First-principles data

Calculations on the band of the antisymmetric Si-O stretch of O bonded to two Si (one mode per cell) at the reacting site after the step O-H* + SiMe2(NMe2)2 → O-SiMe2(NMe2)* + HNMe2 on alpha-cristobalite SiO2 (101) surface carrying 4.9 × 10¹⁴ single silanols/cm² (1.6 nm² cell) with r2SCAN+rVV10 (remark: the product may have lower forms) yield a mean bond length ⟨r⟩ of the stretching bonds of 1.621 Å, a longitudinal Cartesian force constant between the bonded atoms of 26.1 eV/Å² and a relative contribution of the named vibration to the band of 68 %.